Calculated properties

crystal, case, functional, remark, result
SiH4 adsorbed on a bare amorphous InGaZnO4 slab, "adsorbed as the whole molecule, 0.86 per square nanometre", r2SCAN+rVV10, "one small patch, and a learned potential made the glass; at best metastable, as a reacted form is lower in r2SCAN+rVV10", d_min(H_ads-Zn_surf) 1.86 Å; largest-magnitude change in Si-H bond length on adsorption (signed) 0.051 Å
H2 adsorbate on a clean wurtzite ZnO(10-10) slab, "adsorbed as the whole molecule, 0.75 per square nanometre", r2SCAN+rVV10, -, d_min(H_ads-Zn_surf) 2.16 Å; largest change in hydrogen-hydrogen bond length on adsorption 0.019 Å